Computed values

formula	symmetry	case	method	density of electronic states g(E) within roughly 0.4 eV on either side of the Fermi level [states/eV per atom]
PtSbSe	P3m1	Mo substituting for Sb, 1 in 9	r²SCAN	0.369